First-principles data

Crystal & Space group & Case & Functional & Remark & Result \\
\hline
bare wurtzite ZnO(10-10) & - & ordered monolayer of the thiol C12H10S (R-SH → RS* + H*, R = biphenyl-4-yl, H* on a surface anion), 2.39 molecules per nm², 2 per cell & BEEF-vdW on rev-vdW-DF2 geometries & this kind of calculation missed its lab check; such changes were mostly too negative & work function shift relative to the uncoated surface, from the vacuum potential step in the absence of band bending -0.59 eV \\
pristine AlAs(001) c(4×4)β & - & neutral P atom on As's site, periodic surface cell, 1.28 nm² & r2SCAN+rVV10 & - & average P–host bond length in the topmost atomic layer 2.41 Å; mean length of the P atom's bonds to the host (in the second atomic layer (a fourfold site next to two anions)) 2.41 Å; mean length of the P atom's bonds to the host (in the second atomic layer (a threefold site next to one anion)) 2.35 Å; average P–host bond length in the fourth layer 2.35 Å; mean P-host bond distance (P in the 6th atomic layer) 2.39 Å; mean length of the P atom's bonds to the host (in the eighth atomic layer) 2.39 Å \\
HfO$_2$ & Pca2$_1$ & pair made of a nitrogen-for-oxygen substitution and hydrogen at an interstitial site, charge -1, spin 1/2, on the O site with 3 Hf at a mean 2.10 Å, about C1 symmetry, nucleus: O with 1 H at 2.00 Å and 4 Hf at 2.12 to 2.24 Å, 2.21 Å from the atom with the most spin & DD-PBE0 on HSE06 geometries & this charge is never the stable one; the electron may be partly the host's own; the sign means little, as η is near 1 & C$_Q$(¹⁷O) 1.08 MHz \\
amorphous InGaZnO_x (In/Ga/Zn molar ratio 2/1/3) & - & In atom (neighbours O at 2.08, 2.08, 2.15, 2.23 and 2.25 Å; nearest metal Ga at 2.91 Å; 2.35 Å from the defect) at an O vacancy (charge +2; the missing O was bonded to 2 In and 1 Zn; nearest metals In at 2.3 Å, In at 2.5 Å, Zn at 2.8 Å, Ga at 2.9 Å and Ga at 3.0 Å) & r²SCAN & not checked against measurements; a learned potential made the glass; without the cell's charged background, about 0.2 eV higher per unit of positive charge; with the core hole its sign may differ & initial-state In 1s binding energy relative to the average for indium in the defect-free film 0.31 eV; In 1s binding energy shift in the initial-state approximation, relative to the same atom without the defect 0.53 eV \\
gaseous Se(CF3)Cl & - & name: chloro(trifluoromethyl)selenium & G0W0@ωB97X-D3(BJ)//ωB97X-D3(BJ) & - & negative of the energy of occupied level 7 relative to vacuum, counted from the highest, degenerate levels grouped 16.4 eV; negative of the energy of occupied level 8 relative to vacuum, counted from the highest, degenerate levels grouped 17.4 eV; negative of the energy of occupied level 9 relative to vacuum, counted from the highest, degenerate levels grouped 19.2 eV \\
layered hexagonal (held flat) GaN with Li on 12.5% of the cation sites and Hf on 25% of the cation sites & - & stress-free, one quasi-random Ga30Hf12Li6N48 cell & r2SCAN+rVV10 & - & CN_eff(Ga) 3.9; average bond length of Ga 1.983 Å; CN_eff(Li) 4.3; average bond length of Li 2.138 Å; CN_eff(Hf) 4.5; average bond length of Hf 2.086 Å \\
Bi_n cluster (n = 2) on a 4H-SiC(0001) slab with all top Si atoms singly H-terminated & - & lowest-energy structure found, unreacted with the surface & HSE06+D3(BJ)//r2SCAN+rVV10 & the same calculation in r2SCAN+rVV10 missed its lab check & energy released per atom on forming the adsorbed cluster from free gas-phase atoms (positive if exothermic) 1.41 eV \\
hydrogenated amorphous silicon carbonitride (a-SiCN:H, 21 at.% H, Si$_{46}$N$_{32}$C$_{26}$H$_{28}$ cell) & - & one H2O molecule, at one cell's bottleneck, in a ring of 8 Si, 4 C and 4 N atoms, centred 1.68 Å from the nearest atom of the undisturbed glass, closest contact H to N 1.52 Å & rev-vdW-DF2 on r2SCAN+rVV10 geometries & not checked against measurements; the glass is a bond-switching model; for the intact gas, which may also react with the glass & E$_{TS}$ − E$_{gas}$ for permeation (TS: highest point of the easiest path through the glass, gas: free-gas reference state) 0.79 eV; diffusion energy barrier ΔE$_{diff}$ (top of the easiest pathway through the glass, with the lowest-energy site as zero) 1.50 eV \\
non-crystalline In-Zn oxide of metal composition In:Zn = 5:1 & - & O atom (bonded to 4 In; 3.12 Å from the defect) at interstitial H (charge -1; as a hydroxyl; nearest metals Zn at 2.4 Å, In at 2.6 Å, In at 2.9 Å, In at 3.0 Å and In at 3.0 Å) & HSE06 on r2SCAN geometries & such values missed their lab check; a learned potential made the glass; the structure isn't a minimum in HSE06; it may ionize in a larger cell; metals trap two of the electrons, and in HSE06 such forms are almost never as stable as charge +1; includes a lasting rearrangement of the glass & ¹⁷O quadrupolar coupling constant C_Q -2.08 MHz \\
one Mo atom coadsorbed with 0.25 monolayer of C on Ir(111) & - & - & transition-state theory on PBEsol & not checked against measurements; the added element's arrangement is assumed; the prefactor is assumed, and may be tenfold off & rate constant k$_{hop}$(25 °C) per path, easiest direction 4.4e-19 s⁻¹; rate constant k$_{hop}$(100 °C) per path, easiest direction 1e-12 s⁻¹; rate constant k$_{hop}$(250 °C) per path, easiest direction 1.9e-05 s⁻¹; rate constant k$_{hop}$(400 °C) per path, easiest direction 0.22 s⁻¹ \\
a free-standing (111) film of 6 cation layers cut from polar orthorhombic (Pca21) ZrO2 & - & polar axis c, with 1 × (OH⁻ added on the positive face and H⁺ added on the negative face), doped with 2 La for Zr and 1 O vacancy per 46 Å² cell, dopants in the outermost cation layer at the polarization's negative face & r2SCAN on r2SCAN+rVV10 geometries & not checked against measurements; includes a lasting rearrangement of the host & La dissolution energy from hexagonal-phase La$_2$O$_3$, with monoclinic ZrO$_2$ as by-product -0.680 eV per La \\
the reaction CH3CH2I* → CH3CHI* + H* on Ru(0001) precovered with 9.8 O per nm² & - & 1.02 nm² cell & rev-vdW-DF2 & not checked against measurements & reaction energy relative to isolated adsorbed species, without coadsorbate interactions 0.54 eV \\
balanced reaction MoBr$_4$(g) + 10/3 SiH$_3$N(CH$_3$)$_2$(g) → MoSi$_2$(s) + 4/3 SiBr$_3$N(CH$_3$)$_2$(g) + 2 CH$_3$NCH$_2$(g) + 6 H$_2$(g) & - & - & CCSD(T) with measured sublimation enthalpies and rev-vdW-DF2's formation energy of the solid & - & change in enthalpy on reaction, ΔH, at 298 K -2.89 eV \\
non-crystalline Ga-Zn oxide of metal composition Ga:Zn = 1:5 & - & O atom (bonded to 4 Zn at 1.97 to 2.14 Å), quenched sample no. 5, free of defects & LAK on r2SCAN geometries & such values missed their lab check; a learned potential made the glass & ¹⁷O quadrupolar coupling constant C_Q -1.75 MHz \\
GaN & - & pair made of a lithium-for-gallium substitution and a manganese-for-gallium substitution, charge -1, Cs symmetry, local vibrational mode: the highest of 7, mostly of atoms other than the defect's Li & r²SCAN & may lie within the host's longitudinal optical band & mode kinetic energy fraction on N at 2.19 Å from the defect's Li 0.48; fraction of the mode's kinetic energy on a nearby Mn atom 0.09; mode kinetic energy fraction on N at 2.02 Å from the defect's Li 0.08; mode kinetic energy fraction on N at 2.00 Å from the defect's Li 0.06; mode kinetic energy fraction on N at 1.99 Å from the defect's Li 0.05 \\
AlN & - & osmium-for-aluminum substitution, total magnetic moment 0 μB for q = +1 and 1 μB for q = 0 & DD-r2SCAN & such values missed their lab check & vertical optical emission energy, conduction band to defect, charge +1 before capture 2.23 eV; E$_{abs}$ for electron photoemission to the conduction band from q = 0 (vertical) 3.86 eV; vertical PL energy, valence band hole captured by the defect at q = 0 2.79 eV; vertical hole photoionization energy of the defect in charge state +1 4.42 eV \\